Simulation summary

r2SCAN+rVV10 predicts that the reaction CrCl2* + F* + SiCl4(g) → CrCl3* + SiFCl3(g) at a top Cr atom (originally bonded to 5 F) on fivefold site of CrF3(01-12) (1.27 nm² surface cell) (remark: not checked against measurements; a state may be metastable) has a ligand uptake energy (negative = exothermic) of 0.00 eV.